Computed values

monoclinic F$_5$H$_2$NSc$_2$ in No. 5 by HSE06 → computed smallest direct gap 6.51 eV